tetragonal YGeS (P4/nmm) by r²SCAN+D3(BJ) => volume 20.6 Å³/atom
V4W3 (C2/m) by PET-MAD-S 1.6 (machine-learned potential) => volume 14.5 Å³/atom
CrFe2Rh (I4/mmm) by PET-OMat-S (machine-learned potential) => volume 12.6 Å³/atom
orthorhombic ordered AgCl₀.₅Br₀.₅ (Fmm2) by DFT (r2SCAN) => volume 31.4 Å³/atom